DFT results

When HCOOH* dissociation to COOH* and H* on the Ru(0001) surface at a Cp precoverage of 1.9 nm⁻² (1.59 nm² cell) is calculated with r2SCAN+rVV10//rev-vdW-DF2 (remark: the same calculation in rev-vdW-DF2 missed its lab check on clean surfaces' barriers; the clean surface's cell may differ in width; the top lies below the separated reactants or products), the change in apparent activation energy relative to the clean surface, both measured from the gas phase is 0.03 eV.